Simulation summary

Task: estimate the r²SCAN result for hcp-Zr symmetric tilt GB, GB plane (22-43), tilt axis [1-100] (remark: r2SCAN puts another bulk phase lower; may depend on the cell's size; the boundary is a wide layer).
Answer: r_void,max (void center to nearest nucleus) 2.25 Å